1. Ru2FeNi (space group C2/m), (001) biaxial strain, ε = -1.2%: DFT-PBE calculated electronic band gap 0.0 eV
2. fcc palladium: optB88-vdW compression modulus 171 GPa [expt.: bulk modulus 193.06 GPa (cubic, 298 K)]